DFT results

According to DFT (PBEsol), the band of the antisymmetric deformation of CH3 bonded to Al and Si (mixed with the antisymmetric deformation of CH3 bonded to Si; 2 modes per cell) at the reacting site after the step SiMe3(NMe2) → SiMe3* + NMe2* on bare AlN(10-10) (cell area 0.9 nm²) (remark: not checked against measurements; the product may have lower forms) has a per-cell infrared absorption intensity for light polarized normal to the surface of 1.6 km/mol.